{"compound": "NiGa(BO3)2", "space_group": "P-1", "method": "r2SCAN+U", "electron effective mass along a direction 12° from [110] [m₀]": 0.91, "electron effective mass along a direction 20° from [01−1] [m₀]": 4.6, "electron effective mass at 26° from the normal to the ac plane [m₀]": 18}
{"compound": "ScOF", "space_group": "Pbca", "method": "DFT (r2SCAN)", "effective mass of electrons along the crystallographic c axis [m₀]": 3.7, "electron m* (∥ a) [m₀]": 4.7, "electron effective mass along [010] [m₀]": 6.5}